Computed values

Compound; Symmetry; Functional; Remark; Result
Y₂PdAl; Amm2, no. 38; r2SCAN+rVV10; -; DOS within ~0.4 eV of EF 0.860 states/eV per atom
chromium tetraboride; Pnnm, no. 58; HSE06 hybrid DFT; doubtful: it includes the strain energy of another functional's geometry; formation energy -0.1 eV atom⁻¹